Computed values

At the harmonic transition-state theory on RPBE//rev-vdW-DF2 level, the loss of one H atom from adsorbed CH3C(CH)NC(CH3)NC(CH2)CH2 to the Cu(111) surface, leaving CH3C(C)NC(CH3)NC(CH2)CH2* and H* shows a log10 kf(200 °C) in s⁻¹ of -6.4, a log10 kf(300 °C) in s⁻¹ of -3.0, a log10 kf(400 °C) in s⁻¹ of -0.5 and a log10 of the reverse reaction rate per site in s⁻¹ at unit coverages and 300 °C of 6.7.
According to transition-state theory on r²SCAN+rVV10, tricarbonyl(2,3-dimethylbutadiene)ruthenium adsorbed on a full inhibitor layer of trimethoxy(propyl)silane (bound by Si(nPr)(OMe)3 → SiC5H13O2* + CH3O*; 1.7 per nm²) on bare TiN(100) slab (1.78 nm² of surface per supercell) (remark: not checked against measurements; its electronic state is in doubt; with estimated vibrations) has a log10 k_des (k_des in s⁻¹) for desorption of the intact molecule at 150 °C of 12.8.
According to r²SCAN, an O atom (bonded to 1 In and 2 Ga at 1.81 to 2.21 Å) in amorphous InGaZnO4 of low density (4.75 g/cm³) (defect-free, quenched sample 1) (remark: such values missed their lab check; a learned potential made the glass) has a nuclear quadrupole coupling constant C_Q of ¹⁷O of 5.08 MHz and an electric field gradient asymmetry parameter of 0.65.
According to r²SCAN-D4//ωB97X-D3(BJ), the gas-phase electron-impact dissociative ionization e + BHF → BF⁺ + H + 2e (remark: not checked against measurements) has a 0 K thermochemical limit for the reaction of 13.06 eV.